Computed values

| compound | case | theory | remark | Ga 2p3/2 XPS binding energy referred to the vacuum level of the surface before adsorption and calibrated to a single measured peak [eV] |
|---|---|---|---|---|
| amorphous InGaZnO₄ bearing 6.9 OH groups per square nanometer | Ga atom (bonded to 3 C, and to O of the surface) of intact adsorbed GaMe3, adsorbed at a surface density of 0.86 × 10¹⁴ per cm² | HSE06 ΔSCF on r2SCAN+rVV10 geometries | its lab check passed, but had no case like this; one small patch, and a learned potential made the glass; the surface is metastable, as it has a lower form; its calibration, in a metal, may not carry over; at best metastable, as a reacted form is lower | 1121.10 |